DFT (r2SCAN) run on Ta5Mn4Ni [P4/mmm], at 16 GPa finished: a-axis lattice constant = 2.996 Å, unit-cell edge length c = 14.92 Å, density = 14.67 g/cm³, average nearest-neighbor distance = 2.586 Å
DFT (r2SCAN) run on Ti3Re8Al [P3m1, #156], -1.5% (0001) biaxial strain finished: a-axis lattice constant = 5.071 Å, unit-cell edge length c = 8.500 Å, density = 14.57 g/cm³, average nearest-neighbor distance = 2.646 Å, distance from aluminum to the closest atom in its first coordination shell = 2.975 Å, distance from Al to its farthest first-shell neighbor = 3.108 Å
DFT (r2SCAN) run on CoCu11 [C2/m], +1.5% biaxial strain in the (010) plane finished: a-axis lattice constant = 8.522 Å, b lattice parameter = 7.530 Å, unit-cell edge length c = 4.443 Å, density = 8.974 g/cm³, average nearest-neighbor distance = 2.509 Å, distance from cobalt to the closest atom in its first coordination shell = 2.511 Å
DFT-PBEsol run on MnFe2Co2 [Fmm2, #42] finished: a-axis lattice constant = 2.762 Å, b lattice parameter = 3.964 Å, unit-cell edge length c = 19.82 Å, density = 8.707 g/cm³, average nearest-neighbor distance = 2.414 Å, distance from manganese to the closest atom in its first coordination shell = 2.415 Å